Computed values

formula  space group  system  functional  remark  result
4H-SiC  P63mc  Co migration by the interstitial mechanism, path: the lowest for long-range travel within one plane, charge 0  DFT (r2SCAN)  not checked against measurements  migration barrier 1.86 eV; migration volume (positive if pressure raises the barrier) 6.0 Å³
TiTaN2  I41/amd, tetragonal  vacancy-mediated migration of Ru, ordered alloy, substitutional on the N site, paired with a N vacancy  DFT (r2SCAN)  not checked against measurements; activation energies built on it missed their lab check  migration barrier (in all three dimensions) 2.12 eV; top of the highest hop in which the guest moves (above the lowest guest-vacancy pair) 2.11 eV
MoN  Pnma  Co migration by the vacancy mechanism, on Mo's site, paired with a vacancy of Mo, axes b < c < a  DFT (r2SCAN)  not checked against measurements; the perfect host can distort, which makes this less sure; activation energies built on it missed their lab check  migration barrier (along [010]) 2.29 eV; upper bound on the migration barrier (within the (100) plane) 2.57 eV; top of the highest hop in which the guest moves (above the lowest guest-vacancy pair) 1.09 eV
YSi  Cmcm  Y vacancy  DFT (PBEsol)  the same calculation in r2SCAN missed its lab check on diffusion in compounds; a lower path may exist  migration barrier (along b) 2.67 eV; activation energy of diffusion, formation plus migration (along b, stoichiometric crystal at 300 °C) 4.93 eV
ZnO  -  Zn-vacancy-assisted migration of Zn-site In, path: the lowest for long-range travel within one plane, charge -1  hybrid DFT (HSE06)  not checked against measurements  migration barrier 1.22 eV
Mo2N  I41/amd  W migration by the vacancy mechanism, on Mo's site, paired with a vacancy of Mo  optB86b-vdW on r2SCAN geometries  not checked against measurements; the host's order may not be its lowest; the perfect host can distort, which makes this less sure; a lower path may be missing; activation energies built on it missed their lab check  migration barrier (along [100]) 2.58 eV; top of the highest hop in which the guest moves (above the lowest guest-vacancy pair) 2.07 eV
diffusion of the Si vacancy along the coincidence interface of Si-terminated CoSi2(111) with two sheets of graphene  -  commensurate 3:7 surface cells, θ = 10.9°, ε(graphene) = 0.1%, 0.1%  rev-vdW-DF2  the same calculation in r2SCAN missed its lab check; an idealized interface  migration barrier (along [-101]) 1.22 eV; migration barrier (along [1-21]) 1.22 eV; migration barrier in the easiest direction minus the bulk's -0.40 eV; migration barrier in the easiest direction minus the bulk's, plus the segregation energy -1.12 eV
Ni3Si  Pm-3m, cubic  Si_Ni–V_Ni defect complex  RPBE  the same calculation in r2SCAN missed its lab check on diffusion in compounds; uses lower magnetic states in which it wasn't relaxed  migration barrier 0.95 eV; activation energy of diffusion, formation plus migration (stoichiometric crystal at 300 °C) 3.19 eV
the Al adatom on Al/Au-terminated P21/m AuAl(10-1)  -  ideal cut, lowest-energy termination, cell with β = 92°  DFT (r2SCAN)  this method missed its lab check on pure metals' adatoms; a lower path may exist; may depend on the cell's size; this ideal face wouldn't be stable in equilibrium  migration barrier (across [010]) 1.18 eV
α-Al2O3  -  As hopping between interstitial positions, path: the lowest for long-range travel, charge -1  DFT (PBEsol)  not checked against measurements  migration barrier 1.26 eV; migration volume (positive if pressure raises the barrier) 6.2 Å³; slope of the migration barrier with tensile biaxial strain in the (001) plane 22 meV/%; slope of the migration barrier with tensile strain under uniaxial stress along [100] (minimum over orientations) -17 meV/%; slope of the migration barrier with tensile strain under uniaxial stress along [100] (maximum over orientations) 26 meV/%
Al3Sc  Pm-3m, cubic  Al self-interstitial  RPBE  the same calculation in r2SCAN missed its lab check on diffusion in compounds; no saddle was resolved above the path's highest minimum; the saddle point is unconfirmed  migration barrier 0.05 eV; activation energy of diffusion, formation plus migration (stoichiometric crystal at 300 °C) 2.88 eV
GaN  -  Ti hopping between interstitial positions, path: the lowest for long-range travel within one plane, charge +3  DFT (r2SCAN)  not checked against measurements  migration barrier 1.90 eV; migration volume (positive if pressure raises the barrier) 4.1 Å³